At the r2SCAN+rVV10 level, a surface Ge atom (bonded to 4 Ge, and to Hf of the adsorbate; 1.8 Å below the adsorbate-free surface's top heavy atom) beside the adsorbed product of the step Hf(NMe2)3* → Hf(NMe2)2* + NMe2* (earlier: Hf(NMe2)4 dissociates at its bond to NMe2) on clean (100) surface of germanium with p(2×2) ordering of buckled dimers (coverage 0.78 per nm²) (remark: the product may have lower forms) shows a shortest bond length Ge-Ge of 2.46 Å, a longest bond length Ge-Ge of 2.59 Å and a bond length Ge-Hf (to the adsorbate) of 2.77 Å.